DFT results

SrAg$_{2}$Ga$_{2}$ (space group I4/mmm) was studied in HSE12s, where its density of states within about 0.2 eV of the Fermi energy equals 0.326 states/eV per atom.
Ru$_{3}$Ga (space group Fm$\bar{3}$m) (in the Fe$_{3}$Ga lattice) was studied in r2SCAN-L, where its density of states within about 0.2 eV of the Fermi energy equals 1.141 states/eV per atom and its average v$_{F}$ equals 2.145 10⁵ m/s.
Within PBEsol, Sc3Cu2Zn (space group P4/mmm) (-1% uniaxial strain along [110]) is found to have a density of states within about 0.2 eV of the Fermi energy of 0.747 states/eV per atom, a strain-induced change in total energy of 0.522 meV per atom and a uniaxial stress (tension positive) of -1.246 GPa.
Within PBEsol, HgAt (space group F$\bar{4}$3m) is found to have a density of states within about 0.2 eV of the Fermi energy of 0.667 states/eV per atom and an average v$_{F}$ of 4.541 10⁵ m/s.
Within r²SCAN, Sc$_{2}$AgAl (space group Cmcm) (in the Sc$_{2}$AgZn lattice) is found to have a density of states within about 0.2 eV of the Fermi energy of 0.669 states/eV per atom.
LaCu$_{3}$ (space group R$\bar{3}$m) (in the SrCu$_{3}$ lattice) was studied in PBEsol, where its density of states within about 0.2 eV of the Fermi energy equals 0.693 states/eV per atom, its average v$_{F}$ equals 4.184 10⁵ m/s, its direction-averaged Drude plasma frequency equals 4.535 eV, its bare in-plane plasma frequency ω$_{p}$,ab equals 4.972 eV, its Drude plasma frequency for light polarized along c equals 3.502 eV and its orientation-averaged ρλ product equals 11.72 10⁻¹⁶ Ω m².
Within r2SCAN+rVV10, Ga$_{4}$SeTe$_{5}$ (space group R$\bar{3}$m) (in the Sb$_{4}$SeTe$_{5}$ lattice) is found to have a density of states within about 0.2 eV of the Fermi energy of 0.605 states/eV per atom.
Within mBEEF, δ-Al$_{3}$Ni$_{2}$ (-1% [11$\bar{2}$0] uniaxial strain) is found to have a density of states within about 0.2 eV of the Fermi energy of 0.250 states/eV per atom, a strain-induced change in total energy of 0.956 meV per atom and a uniaxial stress (tension positive) of -2.225 GPa.
Within HSE12s, InGaNBi (space group P3m1) is found to have a density of states within about 0.2 eV of the Fermi energy of 0.179 states/eV per atom, a Hill-averaged shear modulus G$_{H}$ of 14.60 GPa, an E$_{VRH}$ of 38.77 GPa, an elastic stiffness c11 of 109.3 GPa, an elastic stiffness c12 of 38.89 GPa and an elastic stiffness c13 of 5.38 GPa.
Zr3Ga (space group Pmmn) was studied in LDA (VWN), where its density of states within about 0.2 eV of the Fermi energy equals 1.002 states/eV per atom.
Ti$_{3}$N (space group R$\bar{3}$c) was studied in optB88-vdW, where its density of states within about 0.2 eV of the Fermi energy equals 0.850 states/eV per atom.
Within SCAN, HfInSe (space group P4/nmm) is found to have a density of states within about 0.2 eV of the Fermi energy of 0.376 states/eV per atom.
ZrPdAgSn (space group F$\bar{4}$3m) was studied in MS2, where its density of states within about 0.2 eV of the Fermi energy equals 0.363 states/eV per atom and its average v$_{F}$ equals 6.413 10⁵ m/s.
Within HSE06, CaCo$_{2}$O$_{6}$ (space group P$\bar{3}$1m) (+0.75% [11$\bar{2}$0] uniaxial strain) (remark: doubtful: the cells may be in different spin or electronic states, so their differences needn't come from the stated change) is found to have a density of states within about 0.2 eV of the Fermi energy of 0.112 states/eV per atom, a largest atomic spin magnetic moment of 0.913 μB, a strain-induced change in total energy of -1.121 meV per atom and a uniaxial stress (tension positive) of 1.169 GPa.
HfAuAgZn (space group F-43m) was studied in PBEsol, where its density of states within about 0.2 eV of the Fermi energy equals 0.359 states/eV per atom, its average v$_{F}$ equals 6.347 10⁵ m/s, its Hill-averaged shear modulus G$_{H}$ equals 23.71 GPa, its E$_{VRH}$ equals 67.46 GPa, its elastic stiffness c11 equals 151.6 GPa and its elastic stiffness c12 equals 142.1 GPa.
Hf$_{2}$PdAg (space group Fm$\bar{3}$m) was studied in r²SCAN, where its density of states within about 0.2 eV of the Fermi energy equals 1.054 states/eV per atom and its average v$_{F}$ equals 3.886 10⁵ m/s.
MgSc$_{2}$Co$_{2}$ (space group Immm) (at 1.5 GPa) was studied in rVV10+U, where its density of states within about 0.2 eV of the Fermi energy equals 0.702 states/eV per atom.
Within HSEsol, Ag5In (space group P-62m) is found to have a density of states within about 0.2 eV of the Fermi energy of 0.232 states/eV per atom.
Within vdW-DF-cx, ZrTa (space group P4/nmm) (in the ZrMo lattice) is found to have a density of states within about 0.2 eV of the Fermi energy of 1.267 states/eV per atom and an average v$_{F}$ of 4.350 10⁵ m/s.
Within vdW-DF3-opt1, orthorhombic RuB$_{2}$ (under biaxial strain of -0.5% in the (100) plane) is found to have a density of states within about 0.2 eV of the Fermi energy of 0.221 states/eV per atom, a strain-induced change in total energy of 1.026 meV per atom and an average in-plane stress (σ$_{xx}$ + σ$_{yy}$)/2 (tensile > 0) of -3.328 GPa.
Cu2Al (space group I4/mmm) was studied in r2SCAN+rVV10, where its density of states within about 0.2 eV of the Fermi energy equals 0.224 states/eV per atom and its average v$_{F}$ equals 10.74 10⁵ m/s.
Within WC, NbRuCo$_{2}$ (space group P4/mmm) (sheared by +4.5% between the [001] and [110] axes) is found to have a density of states within about 0.2 eV of the Fermi energy of 1.051 states/eV per atom and an average v$_{F}$ of 3.267 10⁵ m/s.
BaMg2Zn2 (space group I4/mmm) was studied in MS-B86bl, where its density of states within about 0.2 eV of the Fermi energy equals 0.745 states/eV per atom.
Ti$_{2}$CuAl$_{3}$ (space group Pm) was studied in r²SCAN, where its density of states within about 0.2 eV of the Fermi energy equals 0.503 states/eV per atom, its direction-averaged Drude plasma frequency equals 3.560 eV and its orientation-averaged ρλ product equals 16.65 10⁻¹⁶ Ω m².
Within HISS, Ga$_{5}$N$_{3}$As$_{2}$ (space group R3m) (in the Ga$_{5}$N$_{3}$P$_{2}$ lattice) is found to have a density of states within about 0.2 eV of the Fermi energy of 0.042 states/eV per atom.
In4AlPSb4 (space group R3m) was studied in PBEsol+D3(BJ), where its density of states within about 0.2 eV of the Fermi energy equals 0.042 states/eV per atom.
Within LAK, GeTe (space group Cmcm) is found to have a density of states within about 0.2 eV of the Fermi energy of 0.143 states/eV per atom.
Within HSE06, LaY3 (space group P-6m2) (on the lattice of LaSc3) (remark: doubtful: the k-mesh, or the interpolation on it, may be too coarse) is found to have a density of states within about 0.2 eV of the Fermi energy of 1.318 states/eV per atom and an average v$_{F}$ of 2.565 10⁵ m/s.
La$_{2}$N (space group P4/mmm) (in the La$_{2}$O lattice) was studied in LDA, where its density of states within about 0.2 eV of the Fermi energy equals 0.691 states/eV per atom and its average v$_{F}$ equals 5.151 10⁵ m/s.
BaIrSiO$_{6}$ (space group P312) (-2% [11$\bar{2}$0] uniaxial strain) was studied in PBEsol+SOC, where its density of states within about 0.2 eV of the Fermi energy equals 0.586 states/eV per atom, its largest atomic spin magnetic moment equals 0.159 μB and its maximum on-site orbital magnetic moment (absolute value) equals 0.028 μB.
Within SG4, Ag$_{5}$Pd (space group P$\bar{6}$2m) is found to have a density of states within about 0.2 eV of the Fermi energy of 0.291 states/eV per atom.
Within AM05, Heusler TiRu$_{2}$Al (space group Fm$\bar{3}$m) is found to have a density of states within about 0.2 eV of the Fermi energy of 0.908 states/eV per atom and an average v$_{F}$ of 3.431 10⁵ m/s.